Calculated properties

Compound & Space group & Theory & Density of states within about 0.2 eV of the Fermi level [states/eV per atom] \\
\hline
Ge2Pb3C3Sn2 & P3m1 & SCAN & 0.211 \\